DFT results

Task: estimate the RPBE on r2SCAN+rVV10 geometries result for the MoSi2(110)/w-Al0.86B0.14N(0001)/MoSi2(110) heterostructure under short-circuit boundary conditions (8 cation planes thick, ordered alloy with zigzag chains of the rarer cation, tetragonal MoSi2 strained to fit the film, abrupt single-domain model) (remark: the same calculation in r2SCAN+rVV10 missed its lab check; an electrode reconstructed; includes any change in the interface's bonding).
Answer: Δφ_Bn on switching P from pointing toward the electrode to pointing away from it 0.33 eV